Calculated properties

TeSe (P3221), -1.6% biaxial strain in the (0001) plane / DFT-LDA / E_strain 2.325 meV/atom / average in-plane stress (σxx + σyy)/2 (tensile > 0) -0.880 GPa
hexagonal Ge2Sb2Te5 (P-3m1), +2% uniaxial strain along [1-100], other dimensions held / rev-vdW-DF2 / E_strain 3.015 meV/atom / stress along the uniaxial loading direction (positive for tension) 1.581 GPa
Li2PtOsO6 (R-3), -2% biaxial strain in the (0001) plane / MACE-MPA-0 (machine-learned potential) / E_strain 5.327 meV/atom / average in-plane stress (σxx + σyy)/2 (tensile > 0) -4.229 GPa
AlB3Sb4 (P-43m, cubic), +2.25% shear, axes [001] and [110] / B3PW91 (remark: doubtful: it includes the strain energy of another functional's geometry) / E_strain 2.542 meV/atom
CuS3Ta (Pnma, orthorhombic), (001) in-plane biaxial strain of +1% / r2SCAN meta-GGA / E_strain 1.483 meV/atom / average in-plane stress (σxx + σyy)/2 (tensile > 0) 1.166 GPa
ordered Si0.5Ge0.5 (Cm, monoclinic), uniaxially strained by +2.4% along [010] / GGA-PBEsol / E_strain 5.261 meV/atom / stress along the uniaxial loading direction (positive for tension) 3.238 GPa
ordered Hf0.6Zr0.4N (Immm, orthorhombic), (100) in-plane biaxial strain of +1% / PET-OMAD-S (machine-learned potential) / E_strain 3.366 meV/atom / average in-plane stress (σxx + σyy)/2 (tensile > 0) 4.597 GPa
ZrVTa2Ti2C6 (P3m1), -1% biaxial strain in the (0001) plane / GGA-PBE (remark: doubtful: it includes the strain energy of another functional's geometry) / E_strain 11.08 meV/atom
GeSb2Te4 (R3m, rhombohedral), +1.8% shear, axes [1-100] and [11-20] / DFT-LDA / E_strain 0.992 meV/atom / τ_shear 0.589 GPa
alpha-B (R-3m, rhombohedral), (10-10) in-plane biaxial strain of -2.4% / PET-MAD-S 1.6 (machine-learned potential) / E_strain 13.04 meV/atom / average in-plane stress (σxx + σyy)/2 (tensile > 0) -12.53 GPa
Fe (I4/mmm, tetragonal), under uniaxial strain of +1.6% in the [100] direction, other dimensions fixed / SevenNet-0 (machine-learned potential) (remark: doubtful) / E_strain 1.379 meV/atom / stress along the uniaxial loading direction (positive for tension) 2.489 GPa
ordered Sc0.5Al0.5N (R-3m, rhombohedral), +2% (11-20) biaxial strain, out-of-plane dimension fixed / PET-OMat-S (machine-learned potential) / E_strain 12.86 meV/atom / average in-plane stress (σxx + σyy)/2 (tensile > 0) 9.946 GPa
AgBr2In (P-3m1, trigonal), (0001) in-plane biaxial strain of +4.5% / optB88-vdW / E_strain 11.07 meV/atom / average in-plane stress (σxx + σyy)/2 (tensile > 0) 1.331 GPa
Mo3S4Te2, sheet, +1.6% uniaxial strain along a shortest lattice vector / MACE-MPA-0 (machine-learned potential) / E_strain 2.448 meV/atom / in-plane uniaxial stress (+ tensile, − compressive) 1.528 N/m
ordered Hf0.5Ti0.5O2 (P21212, orthorhombic), +4.5% shear, axes [100] and [010] / MACE-MPA-0 (machine-learned potential) / E_strain 7.538 meV/atom / τ_shear 4.660 GPa
AsGaInSb (Pmm2, orthorhombic), (001) in-plane biaxial strain of -1.2% / PET-MAD-S 1.6 (machine-learned potential) / E_strain 1.999 meV/atom / average in-plane stress (σxx + σyy)/2 (tensile > 0) -0.941 GPa